Calculated properties

## Mg₄YCu (Cmmm, #65), Pb replacing Mg (site 2 of 6), substitution level 1/32
PBEsol results
density of states within about 0.4 eV of the Fermi level: 0.527 states/eV per atom

## CrPt₂Ni (P4/mmm, #123), W replacing Cr, with 12.5% tungsten
v2-sregTM results
density of states within about 0.4 eV of the Fermi level: 1.020 states/eV per atom
spin polarisation near the Fermi level: 37.61 %
net spin moment of the cell: 23.14 μB
largest spin moment on one atom: 2.882 μB

## Ru₂Ni₃Al₅ (Cmmm, #65)
LDA (VWN) results
density of states within about 0.4 eV of the Fermi level: 0.439 states/eV per atom

## mitrofanovite Pt3Te4 (R-3m), Re substituting for Pt (next to 3 Pt and 3 Te), 1 in 12
AM05 results
density of states within about 0.4 eV of the Fermi level: 0.384 states/eV per atom